DFT results

HSEsol gives trigonal Al2 C2 Cr1 Nb3 (space group P3m1, #156) a V/N of 13.3 Å³ per atom.

SevenNet-0 (machine-learned potential) predicts that L12 SnNi3 has a K_0 of 172 GPa.

HSE06 gives RbLiCuAs (space group P21/m) (+2% biaxial strain in the (001) plane) a longest Rb bond length in the first coordination shell of 4.389 Å and an out-of-plane strain normal to (001) of -1.786 %.

HSE06+D3(BJ) predicts that trigonal ordered Hf0.2Ti0.8S2 (space group P-3m1, #164) (-1.5% isotropic strain within the (0001) plane) has a calculated E_g of 0.65 eV.

MACE-MPA-0+D3(BJ) (machine-learned potential) predicts that trigonal ordered Cd0.5Zn0.5Se0.875Te0.125 (space group P3m1, #156) has a c44 of 10.98 GPa, a VRH Poisson's ratio of 0.367, a polycrystalline longitudinal elastic wave velocity v_l of 3.614 km s⁻¹, a transverse sound velocity v_t of the polycrystalline aggregate of 1.658 km s⁻¹ and a θ_D^el of 186.8 K.

HISS predicts that FeCo3Pt (space group P21/m) (+0.75% biaxial strain in the (001) plane) (remark: doubtful: the cells may be in different spin or electronic states, so their differences needn't come from the stated change) has an average DOS within approximately ±0.2 eV of the Fermi level of 0.207 states/eV per atom, a spin polarization P close to the Fermi level of -18.12 % and a largest local magnetic moment (spin contribution) of 3.413 μB.

MACE-MPA-0 (machine-learned potential) gives triclinic Mn1 Ru1 Sc10 (space group P-1, #2) an E_f of -0.08 eV/atom.

HSE06 predicts that orthorhombic Ag5 Ni1 (space group Cmmm, #65) (remark: doubtful: it includes the strain energy of another functional's geometry) has an E_f of 0.15 eV/atom.

PBEsol predicts that tetragonal Au1 V1 (space group P4/mmm, #123) (+3% axial strain in the [001] direction) has an average DOS within approximately ±0.2 eV of the Fermi level of 1.146 states/eV per atom, a Fermi-surface average of v_F of 3.575 10⁵ m/s, an energy relative to the unstrained structure of 5.478 meV/atom and a longitudinal stress in uniaxial tension (+) or compression (−) of 4.652 GPa.

r²SCAN predicts that BaPtCdGa2 (space group I-4m2) has a calculated E_g of 0.00 eV.

GFN1-xTB (tight binding) gives trigonal Ge14 Pb1 Si1 (space group P3m1, #156) (P = 2 GPa) a calculated E_g of 0.00 eV.

PBEsol+D3(BJ) predicts that B2 neptunium monotelluride has a magnetic moment per atom of 2.32 μB/atom.

LDA predicts that monoclinic ordered Zr2Al0.5In0.5 (space group Cm, #8) has an average DOS within approximately ±0.4 eV of the Fermi level of 0.992 states/eV per atom.

rev-vdW-DF2 gives monoclinic silver(III) fluoride (space group C2/m, #12) (remark: doubtful: a missing or small moment may come from starting with too little spin, or none) a reflectivity at 589 nm of 30.43 %, a n at 589 nm of 2.754, an Im(ñ) at 589 nm of 1.320, a n at 193 nm of 1.105 and an Im(ñ) at 193 nm of 0.028.

r2SCAN+D3(BJ) predicts that CuF2 (space group Cmce) (remark: not the ground state; doubtful) has a unit-cell edge length b of 5.567 Å.

HSE06 gives rhombohedral potassium metaniobate (space group R3m, #160) ([11-20], [1-100] shear strain component = +0.75%) an average nearest-neighbor distance ⟨d_NN⟩ of 2.047 Å, a d_min(K–first shell) of 2.745 Å and a longest K bond length in the first coordination shell of 2.941 Å.

SOGGA predicts that Ti3NbC3 (space group Cmcm) has an average DOS within approximately ±0.4 eV of the Fermi level of 0.373 states/eV per atom.

r²SCAN gives CdAuF5 (space group P-1) a transverse sound velocity v_t of the polycrystalline aggregate of 1.455 km s⁻¹ and a θ_D^el of 191.8 K.

PBEsol predicts that L12 PtNi3 (space group Pm-3m) (+3% uniaxial strain along [110]) has a V/N of 11.8 Å³ per atom.

PET-OMat-S (machine-learned potential) predicts that TaW6Nb (space group P4/mmm) has a c44 of 98.19 GPa, a VRH Poisson's ratio of 0.322, a polycrystalline longitudinal elastic wave velocity v_l of 4.875 km s⁻¹, a transverse sound velocity v_t of the polycrystalline aggregate of 2.497 km s⁻¹ and a θ_D^el of 326.4 K.

HSE06 predicts that hexagonal Ag1 Ga3 Pd1 Rh1 Y3 (space group P-6, #174) (+0.75% axial strain in the [11-20] direction) has an average DOS within approximately ±0.2 eV of the Fermi level of 0.631 states/eV per atom, an energy relative to the unstrained structure of 0.104 meV/atom and a longitudinal stress in uniaxial tension (+) or compression (−) of 0.489 GPa.

rVV10 predicts that orthorhombic Co2 Pd3 Ru1 Si3 (space group Amm2, #38) (remark: doubtful: it includes the strain energy of another functional's geometry) has an E_f of -0.36 eV/atom.

r²SCAN gives monoclinic Cr2 Ta5 (space group C2/m, #12) (lattice fixed to that of Ta5Mo2) an average nearest-neighbor distance ⟨d_NN⟩ of 2.711 Å and a mean distance d_avg of the 8 nearest atoms from the Cr site of 2.747 Å.

r2SCAN+D4 predicts that rhombohedral hexalithium uranate (space group R-3m, #166) (+1% isotropic strain within the (0001) plane) has a static relative permittivity of 6.7.